* isolated system of one neutral neon atom and one neutral iron atom, lowest unrestricted SCF solution located: scalar-relativistic ωB97M-V (remark: unlike r2SCAN's) excess of α over β electrons at an interatomic distance of 0.25 Å 0.00, excess of α over β electrons at an interatomic distance of 1.3 Å 2
* isolated system of one neutral silicon atom and one neutral antimony atom, lowest unrestricted SCF solution located: scalar-relativistic MP2 (remark: unlike r2SCAN's) excess of α over β electrons at an interatomic distance of 0.45 Å 1
* an isolated pair of neutral Mn and Pb atoms, lowest electronic state found, spin-unrestricted: scalar-relativistic LDA (remark: unlike r2SCAN's) excess of α over β electrons at an interatomic distance of 1.1 Å 3
* an isolated pair of neutral Li and Nb atoms, lowest electronic state found, spin-unrestricted: scalar-relativistic r²SCAN excess of α over β electrons at an interatomic distance of 1.4 Å 2, excess of α over β electrons at an interatomic distance of 1.5 Å 6, excess of α over β electrons at an interatomic distance of 1.6 Å 6, excess of α over β electrons at an interatomic distance of 1.8 Å 6, excess of α over β electrons at an interatomic distance of 2 Å 6, excess of α over β electrons at an interatomic distance of 2.2 Å 6
* isolated system of one neutral ruthenium atom and one neutral lutetium atom, lowest unrestricted SCF solution located: scalar-relativistic r²SCAN excess of α over β electrons at an interatomic distance of 1.4 Å 1, excess of α over β electrons at an interatomic distance of 1.5 Å 1, excess of α over β electrons at an interatomic distance of 1.6 Å 1, excess of α over β electrons at an interatomic distance of 1.8 Å 1, excess of α over β electrons at an interatomic distance of 2 Å 1
* isolated system of one neutral aluminum atom and one neutral rubidium atom, lowest unrestricted SCF solution located: scalar-relativistic r²SCAN excess of α over β electrons at an interatomic distance of 0.2 Å 0.00, excess of α over β electrons at an interatomic distance of 0.25 Å 2, excess of α over β electrons at an interatomic distance of 0.3 Å 4, excess of α over β electrons at an interatomic distance of 0.35 Å 4, excess of α over β electrons at an interatomic distance of 0.4 Å 2, excess of α over β electrons at an interatomic distance of 0.45 Å 0.00
* isolated system of one neutral boron atom and one neutral selenium atom, lowest unrestricted SCF solution located: scalar-relativistic r²SCAN excess of α over β electrons at an interatomic distance of 1.4 Å 1, excess of α over β electrons at an interatomic distance of 1.5 Å 1
* an isolated pair of neutral Cs and La atoms, lowest electronic state found, spin-unrestricted: scalar-relativistic ωB97M-V (remark: unlike r2SCAN's) excess of α over β electrons at an interatomic distance of 2.8 Å 2, excess of α over β electrons at an interatomic distance of 3 Å 2
* isolated system of one neutral boron atom and one neutral yttrium atom, lowest unrestricted SCF solution located: scalar-relativistic MP2 (remark: unlike r2SCAN's) excess of α over β electrons at an interatomic distance of 0.35 Å 0.00, excess of α over β electrons at an interatomic distance of 1.8 Å 0.00
* an isolated pair of neutral W and Pb atoms, lowest electronic state found, spin-unrestricted: scalar-relativistic PBE0 (remark: unlike r2SCAN's) excess of α over β electrons at an interatomic distance of 1.2 Å 0.00
* isolated system of one neutral fluorine atom and one neutral neon atom, lowest unrestricted SCF solution located: scalar-relativistic CCSD(T) (remark: unlike r2SCAN's) excess of α over β electrons at an interatomic distance of 0.3 Å 3, excess of α over β electrons at an interatomic distance of 0.4 Å 1
* isolated system of one neutral iodine atom and one neutral iridium atom, lowest unrestricted SCF solution located: scalar-relativistic MP2 (remark: unlike r2SCAN's) excess of α over β electrons at an interatomic distance of 1.2 Å 0.00
* an isolated pair of neutral Ar and Lu atoms, lowest electronic state found, spin-unrestricted: scalar-relativistic r²SCAN excess of α over β electrons at an interatomic distance of 2.2 Å 1, excess of α over β electrons at an interatomic distance of 2.4 Å 1, excess of α over β electrons at an interatomic distance of 2.6 Å 1, excess of α over β electrons at an interatomic distance of 2.8 Å 1, excess of α over β electrons at an interatomic distance of 3 Å 1, excess of α over β electrons at an interatomic distance of 3.25 Å 1
* isolated system of one neutral titanium atom and one neutral vanadium atom, lowest unrestricted SCF solution located: scalar-relativistic ωB97M-V (remark: unlike r2SCAN's) excess of α over β electrons at an interatomic distance of 1.4 Å 3
* an isolated pair of neutral Os and Pb atoms, lowest electronic state found, spin-unrestricted: scalar-relativistic CCSD(T) (remark: unlike r2SCAN's) excess of α over β electrons at an interatomic distance of 1.6 Å 0.00
* isolated system of one neutral lanthanum atom and one neutral hafnium atom, lowest unrestricted SCF solution located: scalar-relativistic r²SCAN excess of α over β electrons at an interatomic distance of 0.4 Å 1, excess of α over β electrons at an interatomic distance of 0.45 Å 1, excess of α over β electrons at an interatomic distance of 0.5 Å 1, excess of α over β electrons at an interatomic distance of 0.6 Å 1, excess of α over β electrons at an interatomic distance of 0.9 Å 1, excess of α over β electrons at an interatomic distance of 1 Å 1
* isolated system of one neutral boron atom and one neutral vanadium atom, lowest unrestricted SCF solution located: scalar-relativistic Hartree-Fock (remark: unlike r2SCAN's) excess of α over β electrons at an interatomic distance of 0.1 Å 0.00, excess of α over β electrons at an interatomic distance of 0.125 Å 2, excess of α over β electrons at an interatomic distance of 0.15 Å 2, excess of α over β electrons at an interatomic distance of 0.2 Å 2, excess of α over β electrons at an interatomic distance of 0.25 Å 2, excess of α over β electrons at an interatomic distance of 0.3 Å 2
* an isolated pair of neutral Mn and Sb atoms, lowest electronic state found, spin-unrestricted: scalar-relativistic r²SCAN excess of α over β electrons at an interatomic distance of 0.45 Å 4, excess of α over β electrons at an interatomic distance of 0.5 Å 2, excess of α over β electrons at an interatomic distance of 0.6 Å 2, excess of α over β electrons at an interatomic distance of 0.7 Å 2, excess of α over β electrons at an interatomic distance of 0.8 Å 2, excess of α over β electrons at an interatomic distance of 0.9 Å 2
* isolated system of one neutral germanium atom and one neutral rubidium atom, lowest unrestricted SCF solution located: scalar-relativistic r²SCAN excess of α over β electrons at an interatomic distance of 1.3 Å 1, excess of α over β electrons at an interatomic distance of 1.4 Å 1, excess of α over β electrons at an interatomic distance of 1.5 Å 1, excess of α over β electrons at an interatomic distance of 1.6 Å 1, excess of α over β electrons at an interatomic distance of 1.8 Å 1, excess of α over β electrons at an interatomic distance of 2 Å 1
* isolated system of one neutral silicon atom and one neutral phosphorus atom, lowest unrestricted SCF solution located: scalar-relativistic r²SCAN (remark: spin-contaminated, so the true ground state's may differ) excess of α over β electrons at an interatomic distance of 0.3 Å 1
* isolated system of one neutral sodium atom and one neutral bismuth atom, lowest unrestricted SCF solution located: scalar-relativistic CCSD(T) (remark: unlike r2SCAN's) excess of α over β electrons at an interatomic distance of 1.6 Å 0.00
* isolated system of one neutral argon atom and one neutral rhodium atom, lowest unrestricted SCF solution located: scalar-relativistic ωB97M-V (remark: unlike r2SCAN's) excess of α over β electrons at an interatomic distance of 0.25 Å 1, excess of α over β electrons at an interatomic distance of 2.6 Å 1, excess of α over β electrons at an interatomic distance of 2.8 Å 1, excess of α over β electrons at an interatomic distance of 3 Å 1
* isolated system of one neutral xenon atom and one neutral lanthanum atom, lowest unrestricted SCF solution located: scalar-relativistic r²SCAN excess of α over β electrons at an interatomic distance of 3.5 Å 3, excess of α over β electrons at an interatomic distance of 3.75 Å 3
* isolated system of one neutral lutetium atom and one neutral iridium atom, lowest unrestricted SCF solution located: scalar-relativistic Hartree-Fock (remark: unlike r2SCAN's) excess of α over β electrons at an interatomic distance of 0.8 Å 0.00, excess of α over β electrons at an interatomic distance of 1 Å 2, excess of α over β electrons at an interatomic distance of 1.1 Å 2, excess of α over β electrons at an interatomic distance of 2 Å 2
* isolated system of one neutral boron atom and one neutral tantalum atom, lowest unrestricted SCF solution located: scalar-relativistic LDA (remark: unlike r2SCAN's) excess of α over β electrons at an interatomic distance of 1.4 Å 0.00, excess of α over β electrons at an interatomic distance of 1.8 Å 2
* an isolated pair of neutral Li and Fe atoms, lowest electronic state found, spin-unrestricted: scalar-relativistic r²SCAN excess of α over β electrons at an interatomic distance of 1.3 Å 3, excess of α over β electrons at an interatomic distance of 1.4 Å 3, excess of α over β electrons at an interatomic distance of 1.5 Å 3, excess of α over β electrons at an interatomic distance of 1.6 Å 3
* an isolated pair of neutral Ne and Te atoms, lowest electronic state found, spin-unrestricted: scalar-relativistic Hartree-Fock (remark: unlike r2SCAN's) excess of α over β electrons at an interatomic distance of 0.3 Å 0.00, excess of α over β electrons at an interatomic distance of 2 Å 2
* isolated system of one neutral molybdenum atom and one neutral bismuth atom, lowest unrestricted SCF solution located: scalar-relativistic Hartree-Fock (remark: unlike r2SCAN's) excess of α over β electrons at an interatomic distance of 0.4 Å 3, excess of α over β electrons at an interatomic distance of 0.5 Å 3, excess of α over β electrons at an interatomic distance of 1.4 Å 5, excess of α over β electrons at an interatomic distance of 1.5 Å 5, excess of α over β electrons at an interatomic distance of 1.6 Å 5, excess of α over β electrons at an interatomic distance of 1.8 Å 5
* an isolated pair of neutral Mn and Rb atoms, lowest electronic state found, spin-unrestricted: scalar-relativistic r²SCAN excess of α over β electrons at an interatomic distance of 0.25 Å 0.00, excess of α over β electrons at an interatomic distance of 0.3 Å 0.00, excess of α over β electrons at an interatomic distance of 0.35 Å 4, excess of α over β electrons at an interatomic distance of 0.4 Å 4, excess of α over β electrons at an interatomic distance of 0.45 Å 4, excess of α over β electrons at an interatomic distance of 0.5 Å 0.00
* isolated system of one neutral fluorine atom and one neutral barium atom, lowest unrestricted SCF solution located: scalar-relativistic r²SCAN excess of α over β electrons at an interatomic distance of 0.2 Å 1, excess of α over β electrons at an interatomic distance of 0.25 Å 1, excess of α over β electrons at an interatomic distance of 0.3 Å 1, excess of α over β electrons at an interatomic distance of 0.35 Å 3, excess of α over β electrons at an interatomic distance of 0.4 Å 3, excess of α over β electrons at an interatomic distance of 0.45 Å 3
* an isolated pair of neutral O and Ru atoms, lowest electronic state found, spin-unrestricted: scalar-relativistic MP2 (remark: unlike r2SCAN's) excess of α over β electrons at an interatomic distance of 0.6 Å 0.00, excess of α over β electrons at an interatomic distance of 1.3 Å 0.00, excess of α over β electrons at an interatomic distance of 1.4 Å 0.00, excess of α over β electrons at an interatomic distance of 1.5 Å 0.00
* an isolated pair of neutral Cl and Se atoms, lowest electronic state found, spin-unrestricted: scalar-relativistic r²SCAN excess of α over β electrons at an interatomic distance of 1.1 Å 1, excess of α over β electrons at an interatomic distance of 1.2 Å 1, excess of α over β electrons at an interatomic distance of 1.3 Å 1, excess of α over β electrons at an interatomic distance of 1.4 Å 1, excess of α over β electrons at an interatomic distance of 1.5 Å 1, excess of α over β electrons at an interatomic distance of 1.6 Å 1